{"formula": "free pair of neutral scandium and yttrium atoms", "case": "in the lowest electronic state located", "xc": "scalar-relativistic r2SCAN", "HOMO level at 0.6 Å separation [eV]": -3.81, "HOMO level at 0.7 Å separation [eV]": -4.30, "HOMO level at 0.8 Å separation [eV]": -4.46, "HOMO level at 0.9 Å separation [eV]": -4.80, "HOMO level at 1 Å separation [eV]": -4.37, "HOMO level at 1.1 Å separation [eV]": -4.08}
{"formula": "an isolated pair of neutral Rh and I atoms", "case": "lowest electronic state found", "xc": "scalar-relativistic r2SCAN", "HOMO level at 1.4 Å separation [eV]": -5.45, "HOMO level at 1.5 Å separation [eV]": -5.55, "HOMO level at 1.6 Å separation [eV]": -5.53, "HOMO level at 1.8 Å separation [eV]": -5.27, "HOMO level at 2 Å separation [eV]": -5.02, "HOMO level at 2.2 Å separation [eV]": -5.19}
{"formula": "free pair of neutral boron and tantalum atoms", "case": "in the lowest electronic state located", "xc": "scalar-relativistic r2SCAN", "HOMO level at 0.15 Å separation [eV]": -5.04, "HOMO level at 0.2 Å separation [eV]": -4.57, "HOMO level at 0.25 Å separation [eV]": -5.81, "HOMO level at 0.3 Å separation [eV]": -6.04, "HOMO level at 0.35 Å separation [eV]": -5.93, "HOMO level at 0.4 Å separation [eV]": -5.01}
{"formula": "free pair of neutral antimony and lutetium atoms", "case": "in the lowest electronic state located", "xc": "scalar-relativistic r2SCAN", "HOMO level at 0.9 Å separation [eV]": -4.84, "HOMO level at 1 Å separation [eV]": -4.63, "HOMO level at 1.1 Å separation [eV]": -3.85, "HOMO level at 1.2 Å separation [eV]": -4.54, "HOMO level at 1.3 Å separation [eV]": -4.30, "HOMO level at 1.4 Å separation [eV]": -3.75}